## PbFe2S4 [I4/m, tetragonal]
PBEsol results
remark: without LO-TO splitting
highest zone-center phonon frequency: 433 cm-1

## YScO3 [R3c]
HSE06 results
calculated band gap: 6.33 eV
experiment: YScO3 (phase not stated): band gap = 5.8 eV (film, co-sputtered on Ge)

## BeTe [P4/nmm, tetragonal]
r2SCAN+rVV10 results
volume: 24.0 Å³/atom

## Nb3Ru [Immm]
WC results
calculated band gap: 0.00 eV

## YCo2P2 [I4/mmm, tetragonal]
r2SCAN results
volume: 13.8 Å³/atom

## RbMgBi [P4/nmm, tetragonal]
r2SCAN results
formation energy: -0.62 eV/atom

## β-GaS, +2.4% shear strain between [1-100] and [0001]
DSH results
calculated smallest direct gap: 3.306 eV
experiment: unstrained GaS (hexagonal, P63/mmc): smallest direct gap = 3.05 eV

## ScIn2GaN4 [C2/m, monoclinic], +3% biaxial strain in the (010) plane
HSE06 results
calculated smallest direct gap: 1.839 eV

## La2AgGa3 [Cm]
r2SCAN results
volume: 23.3 Å³/atom

## HfZr4Cu [P4/mmm, tetragonal]
r2SCAN results
density of states within about 0.4 eV of the Fermi level: 1.078 states/eV per atom

## SnSiO4 [Cmmm, orthorhombic], +2% uniaxial strain along [001], other dimensions held
r2SCAN results
energy relative to the unstrained cell: 5.877 meV/atom
uniaxial stress, positive in tension: 9.812 GPa

## ZrMn2O6 [P-31m], at 5 GPa
HSE06 results
remark: not the ground state
lattice constant a: 4.810 Å
lattice constant c: 4.515 Å
density: 5.454 g/cm³
mean distance to the nearest neighbour: 1.891 Å
shortest distance from Mn to its first shell of neighbours: 1.866 Å
longest distance from Mn to its first shell of neighbours: 1.866 Å

## PbSn2S3 [P-3m1]
PBEsol results
volume: 24.4 Å³/atom

## ZrNb2CN2 [I4mm, tetragonal]
PET-MAD-S 1.6 (machine-learned potential) results
shear modulus (Hill average): 137.5 GPa
Young's modulus (Hill average): 346.8 GPa
elastic constant C11: 429.2 GPa
elastic constant C12: 228.8 GPa
elastic constant C13: 98.23 GPa
elastic constant C33: 472.2 GPa

## VCu2 [Immm, orthorhombic]
r2SCAN results
density: 8.236 g/cm³
mean distance to the nearest neighbour: 2.452 Å
lattice constant a: 2.452 Å
lattice constant b: 3.878 Å
lattice constant c: 7.549 Å
mean distance from the Cu site to its 12 nearest neighbours: 2.572 Å

## CuIn3Sb2Te2 [P-4m2, tetragonal], -1% uniaxial strain along [100]
rev-vdW-DF2 results
energy relative to the unstrained cell: 0.162 meV/atom
uniaxial stress, positive in tension: -0.412 GPa

## YPtInAl4 [P4/mmm, tetragonal]
PBEsol results
formation energy: -0.61 eV/atom

## MgZr2C [R3m]
PBEsol results
bulk modulus: 91 GPa

## MgZnSi2P4 [Cm, monoclinic]
PET-OMAD-S+D3(BJ) (machine-learned potential) results
volume: 19.2 Å³/atom

## AgInSe2 [R-3m, rhombohedral], +0.75% biaxial strain in the (11-20) plane
PBEsol results
lowest optical phonon at the zone centre (negative if imaginary): 45.14 cm⁻¹

## Cd6S3Se2Te [P3m1]
HISS results
volume: 27.7 Å³/atom

## Ti3Co [Immm]
PET-OMat-S (machine-learned potential) results
volume: 14.9 Å³/atom

## TiSn3S8 [R-3m, rhombohedral]
DD-r2SCANH results
calculated smallest direct gap: 1.589 eV

## Sr2ScLaIr [P4/mmm]
BLYP results
formation energy: -0.09 eV/atom

## TiTe3 [P21/m, monoclinic], at 2 GPa
rVV10 results
remark: without LO-TO splitting
highest zone-center phonon frequency: 247 cm-1

## LaHBrI [R3m, rhombohedral]
PET-MAD-S 1.6+D3(BJ) (machine-learned potential) results
shear modulus (Hill average): 13.62 GPa
Young's modulus (Hill average): 33.93 GPa
elastic constant C11: 71.66 GPa
elastic constant C12: 17.24 GPa
elastic constant C13: 6.77 GPa
elastic constant C33: 24.89 GPa

## MgCdZn2S4 [P-42m, tetragonal], on the lattice of MgCdZn2Se4
HISS results
calculated band gap: 3.08 eV

## CuNCO [Cmcm, orthorhombic]
HSE06+D3 results
calculated band gap: 3.21 eV

## Ta5Mo [Cmmm, orthorhombic]
BEEF-vdW results
volume: 17.9 Å³/atom

## NiPtAl2 [P4/mmm, tetragonal]
HSE06 results
density of states within about 0.2 eV of the Fermi level: 0.321 states/eV per atom
mean Fermi velocity: 8.562 10⁵ m/s

## CaTiF6 [Fm-3m, cubic]
LDA results
calculated smallest direct gap: 4.859 eV

## Sr6S5Se [C2/m, monoclinic], +1.5% biaxial strain in the (001) plane
r2SCAN+D3(BJ)-ATM results
calculated band gap: 2.79 eV